SevenNet-l3i5+D3(BJ) (machine-learned potential) predicts that Sr2SF2 (I4/mmm) has a bulk modulus B of 58 GPa.
SevenNet-0 (machine-learned potential) predicts that scandium orthoniobate (C2/c) has a bulk modulus B of 137 GPa.
PET-OMat-S (machine-learned potential) gives Al2TeS2 (Cc) a bulk modulus B of 33 GPa.
PBEsol predicts that HfNbMo2 (Pm) has a bulk modulus B of 195 GPa.
PBEsol gives ZrCdZn2 (F-43m) a bulk modulus B of 101 GPa.
rVV10 predicts that ordered Sr0.5Ca1.5P (R-3m) has a bulk modulus B of 20 GPa.
PBEsol predicts that Zr3Au2Ga (P4/mmm) has a bulk modulus B of 135 GPa.
PBEsol gives Pb3SrO4 (Pm-3m) a bulk modulus B of 99 GPa.
PBEsol predicts that ordered Sr2OI0.5Br1.5 (Cm) has a bulk modulus B of 33 GPa.
PBEsol gives TaFePtPd (I-4m2) a bulk modulus B of 243 GPa.
PBEsol gives BiSbIn2S6 (Pm) a bulk modulus B of 26 GPa.
PBEsol gives La2ZnIn (Pmm2) a bulk modulus B of 39 GPa.